[rev-vdW-DF2] overlayer of NO on Al-terminated NiAl(100), 1.0 nm² cell (remark: not checked against measurements; at best metastable in rev-vdW-DF2): mean adsorption energy per adsorbate (negative if bound) (4.0 per nm²) = -3.84 eV, mean adsorption energy per adsorbate (negative if bound) (8.0 per nm²) = -3.80 eV